## gas-phase reaction InH2(NHMe) → InH + MeNH2
r2SCAN-D4//PBE0-D3(BJ) results
remark: not checked against measurements
reaction enthalpy at 298 K: 34.9 kJ/mol

## the reaction Co(CO)3(NO)* → Co(CO)3* + NO* on Co/Si-terminated CoSi(100) precovered with 6.8 Cl per nm², 1.17 nm² cell
harmonic transition-state theory on RPBE//rev-vdW-DF2 results
remark: the surface itself rearranges; a bond is so stretched that an adsorbate may be little more than its pieces; the layer rearranges into a higher form than its reference, and a lower one may exist; may be too fast, as any rise to the separated fragments isn't counted; the reactant is unbound in this method, so this means little
log10 of the forward rate constant in s⁻¹ (200 °C): 0.8
log10 of the forward rate constant in s⁻¹ (300 °C): 2.9
log10 of the forward rate constant in s⁻¹ (400 °C): 4.4

## a-In–Ga–Zn–O with cation ratio In:Ga:Zn = 2:1:3, O atom (bonded to 3 In and 1 Zn; 3.97 Å from the defect) at interstitial H (charge -1; as a hydroxyl; nearest metals Ga at 2.4 Å, Zn at 2.5 Å, Zn at 2.5 Å, In at 2.5 Å and Zn at 2.6 Å)
r2SCAN results
remark: not checked against measurements; a learned potential made the glass; it may ionize in a larger cell; metals trap two of the electrons, and in HSE06 such forms are almost never as stable as charge +1; includes a lasting rearrangement of the glass; without the cell's charged background, about 0.2 eV higher per unit of positive charge; with the core hole its sign may differ
initial-state O 1s binding-energy shift (relative to its element's mean in the defect-free film): 0.42 eV
initial-state O 1s binding-energy shift (relative to the same atom without the defect): 0.15 eV

## the reaction CHCCHC* → CCHCC* + H* on Al/Ir-terminated IrAl(110)
rev-vdW-DF2 results
remark: this method missed its lab check; a much lower path may exist
activation barrier from the adsorbed reactant: 1.29 eV

## α-quartz SiO2 [P3221], interstitial Mg, in the lowest form on its migration path
r2SCAN results
remark: not checked against measurements
relaxation volume (charge +2, Fermi level at the valence band top): 3.2 Å³
relaxation volume (charge +2, Fermi level at the conduction band bottom): 33.0 Å³

## precursor complex in the gas-phase ligand metathesis of AlF₃ with SiH₃N(CH₃)₂ yielding Al(N(CH₃)₂)F₂ and SiH₃F, singlet state
ωB97M-V//ωB97X-D3(BJ) results
remark: not checked against measurements
enthalpy at 298 K relative to the separated reactants: -166.0 kJ/mol

## surface dissociation step CHC* + * → C2* + H* on Al/Co-terminated CoAl(110)
rev-vdW-DF2 results
remark: not checked against measurements; the program warned about an electronic state
reaction energy (each species adsorbed separately): 0.28 eV

## dimerized (100) face of Si₀.₅Ge₀.₅ (2×1 reconstruction, every dimer atom singly H-terminated), reaction Si-H* + HfCl4 → Si-Cl* + HfHCl3, 1.22 nm² surface unit cell, gas-phase pressure of 10 Pa
transition-state theory on r2SCAN+rVV10 results
remark: this method missed its lab check on sticking probabilities; one random arrangement of the alloy
log10 of the net rate per site in s⁻¹, ignoring competing reactions (150 °C): -9.1
log10 of the net rate per site in s⁻¹, ignoring competing reactions (250 °C): -7.2
log10 of the net rate per site in s⁻¹, ignoring competing reactions (350 °C): -6.1
log10 of the net rate per site in s⁻¹, ignoring competing reactions (450 °C): -5.3

## bare RuAl (110) substrate, surface Ru atom (bonded to H, 6 Al and 4 Ru; level with the adsorbate-free surface's top heavy atom; one of 2 alike) beside intact adsorbed Zr(NMe2)4, adsorbed at an areal density of 1.00/nm²
r2SCAN ΔSCF on r2SCAN+rVV10 geometries results
remark: its lab check passed, but had no case like this
core-level Ru 3d5/2 binding-energy shift (relative to the substrate's own line): -0.12 eV
initial-state part of the Ru 3d5/2 shift (relative to the substrate's own line): -0.02 eV
final-state (screening) part of the Ru 3d5/2 shift (relative to the substrate's own line): -0.10 eV

## BaPd2Bi2 [P21/m], r2SCAN structure, axes b < a < c
HSE06 + Boltzmann transport with a constant relaxation time results
remark: the same calculation in r2SCAN missed its lab check on Hall coefficients for a constant mean free path; without dispersion, so weakly bound layers or chains may lie too far apart; so anisotropic that a polycrystal's value can lie far from the mean
ordinary weak-field Hall coefficient at 295 K (negative if electron-like) (averaged over directions): 2.73 ×10⁻¹⁰ m³/C

## bare Cu(111) surface, reaction CH3O3S* → CH3O2S* + O* at a full inhibitor layer of methanesulfonic acid (bound by MeSO3H → CH3SO3* + ½ H2; 5.4 per nm²), 1.48 nm² supercell
transition-state theory on rev-vdW-DF2//r2SCAN+rVV10 results
remark: r2SCAN+rVV10 missed its lab check on layers' densities and losses; faster ways of decomposing weren't searched; other bonds change too; the initial surface has a lower form; the product can fall back, so it assumes a further step that takes 1 s; the products may lie far above their lowest places
log10 of the net rate per site in s⁻¹, ignoring competing reactions (150 °C): -8.3
log10 of the net rate per site in s⁻¹, ignoring competing reactions (250 °C): -6.7
log10 of the net rate per site in s⁻¹, ignoring competing reactions (350 °C): -5.6
log10 of the net rate per site in s⁻¹, ignoring competing reactions (450 °C): -4.8

## a-In–Ga–Zn–O with cation ratio In:Ga:Zn = 3:1:2, In atom (bonded to 6 O; 2.29 Å from the defect) at an O vacancy (charge +2; the missing O was bonded to 2 In and 1 Zn; nearest metals Zn at 2.0 Å, In at 2.3 Å, In at 2.6 Å, Ga at 3.2 Å and Zn at 3.3 Å)
r2SCAN results
remark: not checked against measurements; a learned potential made the glass; without the cell's charged background, about 0.2 eV higher per unit of positive charge; with the core hole its sign may differ
initial-state In 1s binding-energy shift (relative to its element's mean in the defect-free film): 0.28 eV
initial-state In 1s binding-energy shift (relative to the same atom without the defect): 0.45 eV

## Al [#225], under uniaxial strain perpendicular to (100), in-plane lattice parameters fixed
r2SCAN results
strain energy (at 18% tensile strain): 149.9 meV/atom
strain energy (at 21% tensile strain): 190.6 meV/atom

## bare W(110) surface, reaction Hf(NMe2)4 → C8H23HfN4* + H* (by C-H scission; Hf(NMe2)4 = tetrakis(dimethylamido)hafnium) at a full inhibitor layer of hexafluoroacetylacetone (enol) (bound by Hhfac → C5HO2F6* + ½ H2; 2.0 per nm²), 1.48 nm² supercell
optB88-vdW//r2SCAN+rVV10 results
remark: not checked against measurements; a product has no bond to the surface, and might desorb; the inhibitors move aside, over an unknown barrier
reaction energy (from the separated reactants to the adsorbed products): -1.58 eV

## α-Al2O3 [R-3c], vacancy of O next to a vacancy of O, charge -1, spin 1/2, about Ci symmetry, nucleus: Al with 5 O at 1.88 to 2.01 Å, 2.82 Å from the atom with the most spin, mean of 2 alike
PBEsol on HSE06 geometries results
quadrupole coupling eQVzz/h of ²⁷Al: -4.95 MHz
net spin on the atom (in its Voronoi cell): 0.138 electrons

## intralayer interstitial H in free-standing monolayer WS₂ (2H phase)
dielectric-dependent range-separated hybrid r2SCAN results
remark: depends on the cell's size; the same atoms are lower as another defect; such values missed their lab check
transition level above valence band (0/-1): 2.81 eV
transition level below conduction band (0/-1): 0.11 eV
transition level relative to the vacuum level (0/-1): -3.62 eV